Computed values

When body-centered cubic V (started as R-3m) is calculated with MEAM (force field), the structural energy difference ΔE relative to the bcc phase is 0.00 meV atom⁻¹.